crystal & system & functional & remark & result \\
\hline
amorphous SiO2 with 4.1 OH/nm² & tetrakis(dimethylamido)hafnium adsorbed on a full inhibitor layer of butylphosphonic acid (bound by BuPO3H2 + OH* → PC4H10O3* + H2O; 3.4 per nm²), less one molecule per cell,, supercell area 1.45 nm², p_gas = 10 Pa & transition-state theory on HSE06-D3(BJ)//r2SCAN+rVV10 & not checked against measurements; one patch of a glass that a learned potential made; the slab has a lower form; with estimated vibrations & log10 of the equilibrium fractional coverage by the intact molecule, ignoring reactions (250 °C) -6.0 \\
pristine surface of amorphous InGaZnO4 & surface In atom (bonded to 3 O, and to C of the adsorbate; 0.5 Å below the adsorbate-free surface's top heavy atom) beside reacted MgCp2 (split into C5H5Mg (on O and Zn) and C5H5 (on In)), at a coverage of 0.86/nm² & r2SCAN ΔSCF on r2SCAN+rVV10 geometries & its lab check passed, but had no case like this; one small patch, and a learned potential made the glass; other products may be lower & core-level In 3d5/2 binding-energy shift (relative to the substrate's own line) -0.15 eV; initial-state part of the In 3d5/2 shift (relative to the substrate's own line) -0.03 eV; final-state (screening) part of the In 3d5/2 shift (relative to the substrate's own line) -0.12 eV \\